Q: What does rev-vdW-DF2 give for a slab model of the (100) surface of NbWGe2Si2 (about 12 Å thick (on the ordered crystal's own axes), with V for the outermost Ge)?
A: The vacuum work function is 4.3 eV.